First-principles data

Task: estimate the HSE06 result for MgZr2N [C2/m] (remark: doubtful: it includes the strain energy of another functional's geometry).
Answer: formation energy -0.98 eV/atom

Task: estimate the r²SCAN+D3(BJ) result for rhombohedral SrBi$_{2}$S$_{4}$ [R$\bar{3}$m, #166].
Answer: formation energy -1.04 eV/atom

Q: What does MS0 give for hexagonal W$_{2}$Ir$_{3}$Co$_{3}$ [P$\bar{6}$m2, #187] (remark: doubtful: it includes the strain energy of another functional's geometry)?
A: The formation energy is -0.25 eV/atom.

Task: estimate the rev-vdW-DF2 result for MnMoSe3Te [Pm].
Answer: formation energy -0.38 eV/atom

Task: estimate the HSE06 result for CsRbMgFeH6 [P3m1].
Answer: formation energy -0.25 eV/atom

Q: What does BEEF-vdW give for orthorhombic carbon ditelluride (CTe$_{2}$) [Pnma, #62]?
A: The formation energy is 0.99 eV/atom.

Q: What does r2SCAN give for InAlS3 [Pm-3m]?
A: The formation energy is -0.30 eV/atom.

Task: estimate the r2SCAN result for rhombohedral Pb$_{3}$GeSe$_{4}$ [R$\bar{3}$m, #166].
Answer: formation energy -0.52 eV/atom

Q: What does PBEsol give for CaBi2SiO6 [R3]?
A: The formation energy is -2.09 eV/atom.

Q: What does PBEsol give for tetragonal CdNbPt$_{2}$ [P4/mmm, #123]?
A: The formation energy is -0.56 eV/atom.

Q: What does WC give for rhombohedral In$_{3}$Al$_{2}$As$_{5}$ [R$\bar{3}$m, #166]?
A: The formation energy is -0.14 eV/atom.

Task: estimate the MACE-MPA-0 (machine-learned potential) result for tetragonal Hf$_{4}$Pd [I4/mmm, #139].
Answer: formation energy -0.29 eV/atom